formula & symmetry & system & method & result & experiment \\
\hline
LiSc$_{2}$O$_{3}$ & #139 & spin-orbit: if heavy & isotropic Eliashberg theory in r2SCAN & isotropic Migdal–Eliashberg critical temperature 1.6 K & - \\
Mo$_{3}$C$_{2}$ & #12 & - & isotropic Eliashberg theory in r2SCAN & isotropic Migdal–Eliashberg critical temperature 20.7 K & Mo3C2 (hexagonal, P63/mmc): superconducting temperature = 8 K \\
Sc4CON2 & R-3m & spin-orbit: if heavy & isotropic Eliashberg theory in r2SCAN & isotropic Migdal–Eliashberg critical temperature 0.0 K & - \\
In$_{2}$SnTe$_{3}$ & #71 & spin-orbit: if heavy & Eliashberg theory (on r2SCAN's linear response, with PBEsol's spin-orbit correction) & isotropic Migdal–Eliashberg critical temperature 5.7 K; anisotropic Eliashberg T$_{c}$ (r2SCAN, with any spin-orbit correction) 5.9 K; electron-phonon mass enhancement parameter λ 1.01; ω$_{log}$ (r2SCAN, with any SOC correction) 8.1 meV; electronic heat capacity coefficient calculated with r2SCAN, after any correction for spin-orbit interaction 14.58 mJ/(mol K²); clean-limit λ$_{L}$ (r2SCAN, SOC-corrected where applicable) 59 nm & - \\